Simulation summary

Mo5Hf5Ge6 (space group P321, #150) by optB88-vdW -> density of electronic states g(E) within roughly 0.4 eV on either side of the Fermi level 0.684 states/eV per atom